Computed values

DFT (r2SCAN) gives cubic TaKO3 an ε_∞ of 4.91, a frequency of the lowest Γ-point optical mode of 28 cm⁻¹ and a wavenumber of the highest vibrational mode at the Brillouin zone center with TO–LO splitting of 799 cm⁻¹. Measurements on TaKO3 (Pm-3m) find an electronic permittivity of 4.592.
DFT (r2SCAN) predicts that MoKAs in P63/m, No. 176 has a G-modulus of 13 GPa and a Young's modulus (Y) of 34 GPa.